1. the gas-phase dissociative ionization e⁻ + Cu(acac)(CO) → Cu(acac) + CO⁺ + 2 e⁻, acac: acetylacetonato: r²SCAN-D4//ωB97X-D3(BJ) (remark: not checked against measurements) reaction threshold energy from thermochemistry at 0 K 15.90 eV